Computed values

We ran DFT-LDA on MnZn in Pm-3m and found that its mean density of states in a window of roughly ±0.4 eV centred on E<sub>F</sub> is 0.641 states/eV per atom, its spin polarization P close to the Fermi level is -50.14 %, its maximum local spin moment is 2.624 μ_B, its spin-orbit-induced magnetic anisotropy energy (positive for an easy axis) is 0.000 meV per atom, its magnetocrystalline anisotropy energy per unit volume (positive values favor an easy axis) is 0.000 MJ/m³ and its orbital magnetic moment of the most magnetic element is 0.021 μ_B. Experimentally, it has a magnetic anisotropy constant of 0.005 MJ/m³ (β1, CsCl type, 83 K, preliminary value). Experimentally, Mn0.50Zn0.50 (alloy, β1, CsCl type, Pm-3m) has an ordered moment of 3.4 μB (for Mn, canted, total Mn moment, neutron diffraction).

When the (11-20) surface of Sc2InS in R-3m (3.5 Å film) is calculated with r²SCAN, the work function φ is 3.53 eV.